Calculations on the (010) facet of monoclinic Ba₃Sc₂Bi₄ (space group C2/m) (thickness t = 4.9 Å) with HISS yield a computed band-gap energy of 1.4 eV.
With r2SCAN, we obtain for La4PdPS2 (space group P2/m) an E_f of -1.8 eV atom⁻¹.
Calculations on the (10-11) surface of Ba2SeH2 (space group P-3m1) (17.3 Å film) with PBEsol yield an E_vac − E_VBM of 2.8 eV.
Calculations on the neutral rubidium vacancy (V_Rb) in rhombohedral Cs₃Rb₂AuBi₂ (space group R3̄m) (simulation box of 32 atoms) with r2SCAN yield a computed largest energy gap near the Fermi level of 0.818 eV and a computed E_gap (HOMO-LUMO) of 0.000 eV.
Calculations on tetragonal MgCu₄Zn₃ (space group P4/mmm) with BEEF-vdW yield a density of states within about 0.4 eV of the Fermi energy of 0.252 states/eV per atom.
Calculations on Ag substituting for Au in Au2Bi3 (space group P63/mmc) (1 in 12) with PBEsol yield a density of states within about 0.4 eV of the Fermi energy of 0.387 states/eV per atom.
With HSE06, we obtain for the (100) facet of tetragonal Cs₂PdI₂Cl₄ (space group I4/mmm) (thickness t = 8.0 Å) an E_vac − E_VBM of 7.0 eV.
Calculations on phosphorus substituting for carbon (P_C) (next to 3 Ta and 3 W) in trigonal TaWMo₂C₄ (space group P3m1) (1/16 substitution) with HSE06 yield an energy of substitution of 0.5 eV.
Calculations on triclinic Ge₂SbAsF₁₀ (space group P1) with vdW-DF3-opt2 (remark: doubtful: the cell and its end members may not have kept one structure) yield a mixing energy relative to GeSbF₅ and GeAsF₅ in the P1 structure of 4.542 meV/atom.
Calculations on a neutral Si vacancy in Ba2Au3Si (space group Pmm2) (24-atom cell) with TM yield a density of states within about 0.4 eV of the Fermi energy of 0.549 states/eV per atom.
With r²SCAN+rVV10, we obtain for the (112̄0) facet of trigonal HfV₃In₂C₂ (space group P3m1) (thickness t = 4.6 Å) an electron work function of 3.9 eV.
Calculations on a (100) surface slab of TiCo₂Al₂ (ca. 11 Å thick) with r2SCAN yield a density of states within about 0.2 eV of the Fermi energy of 0.433 states/eV per atom, a spin polarization around the Fermi energy of 33.86 % and a maximum atom-resolved spin moment of 1.741 Bohr magnetons.
With PBEsol, we obtain for neutral interstitial magnesium (Mgᵢ) in monoclinic MgCd₂Se₃ (space group Cm) (supercell size: 24 atoms, reference: pure elements) an E_form of 1.3 eV.
With r2SCAN, we obtain for the (110) surface of Ti4NbRu5 (space group P4/mmm) (4.3 Å film) a nearest-neighbor distance averaged over all atoms of 2.516 Å, a height difference between the highest and lowest nuclei in the film of 2.219 Å and a shortest interatomic distance of 2.491 Å.
Calculations on Na substituting for Ta (site 2 of 2) in 4Hb-TaSe2 (space group P63/mmc) (6.25% Na) with rVV10 yield a density of states within about 0.4 eV of the Fermi energy of 0.547 states/eV per atom.
Calculations on the neutral silver vacancy (V_Ag) in rhombohedral Mg₄Ag₂Cu (space group R3̄m) (supercell size: 28 atoms, reference: pure elements) with PET-OMAD-S (machine-learned potential) yield an E_form of 0.9 eV.
Calculations on Ta3WMo8 (space group Immm) with r2SCAN yield a density of states within about 0.4 eV of the Fermi energy of 0.447 states/eV per atom.
Calculations on platinum substituting for palladium (Pt_Pd) in FeSi-type PdAl (1/16 substitution) with AM05 (remark: doubtful: it includes the strain energy of another functional's geometry) yield an energy of substitution of -0.3 eV.
Calculations on rhombohedral Cd₈Zn₈SeO₁₅ (space group R3m) with PBEsol yield a maximum atom-resolved spin moment of 0.025 Bohr magnetons.
Calculations on tetragonal BSi₂P (space group I4̄2d) with PBEsol yield a compression modulus of 124 GPa.
With HISS, we obtain for AgCuZnSnTe4 (space group I-4) (remark: doubtful) a computed largest energy gap near the Fermi level of 0.866 eV.
With HSE12s, we obtain for the (112̄0) facet of rhombohedral potassium metathioborate (space group R3̄c) (thickness t = 7.8 Å) an E_vac − E_VBM of 4.8 eV.
With HSE06, we obtain for neutral antisite yttrium on the bismuth sublattice (Y_Bi) (site 2 of 4) in tetragonal Y₄Rh₃Bi₈ (space group P4̄m2) (supercell size: 30 atoms, reference: pure elements) (remark: doubtful: it includes the strain energy of another functional's geometry) an E_form of -0.4 eV.
Calculations on monoclinic InSeO₃F (space group P2₁/m) with r2SCAN yield a conduction-band effective mass of 0.58 mₑ.
Calculations on tetragonal FeCo₂Ni₂ (space group I4mm) with r2SCAN yield an E_f of 0.0 eV atom⁻¹.
With r2SCAN, we obtain for Au substituting for Pt (next to 3 Al and 5 Ru) in Ru3Pt4NiAl4 (space group Cm) (1 in 12) a cell parameter a of 6.785 Å, a lattice constant b of 3.912 Å, a unit cell dimension c of 15.34 Å, an average bond length at the dopant site (8 nearest neighbors) of 2.691 Å and a volumetric strain based on volume per atom of 0.532 %.
With HISS, we obtain for a (110) surface slab of Ti₄RhAg (about 8 Å thick, with copper in place of the outermost rhodium) a density of states within about 0.2 eV of the Fermi energy of 0.403 states/eV per atom, a spin polarization around the Fermi energy of 7.32 % and a maximum atom-resolved spin moment of 1.428 Bohr magnetons.
With rev-vdW-DF2, we obtain for the (100) surface of HfTaSi (space group P4/nmm) (11.3 Å film) an electron work function of 4.4 eV.
Calculations on the (100) surface of ScAu3 (space group Pmmn) (4.8 Å film) with r2SCAN yield a nearest-neighbor distance averaged over all atoms of 2.788 Å, a height difference between the highest and lowest nuclei in the film of 3.045 Å and a shortest interatomic distance of 2.739 Å.
With r²SCAN+SOC, we obtain for orthorhombic Sc₂HfPd₃Ge₃ (space group Amm2) a density of states within about 0.2 eV of the Fermi energy of 0.563 states/eV per atom.
With LDA, we obtain for tetragonal Mg₉In₂Al (space group P4/mmm) a density of states within about 0.4 eV of the Fermi energy of 0.405 states/eV per atom.
Calculations on the (100) facet of tetragonal CsSrBi (space group P4/nmm) (thickness t = 11.4 Å) with r2SCAN yield a conduction band minimum below the vacuum level of 2.0 eV.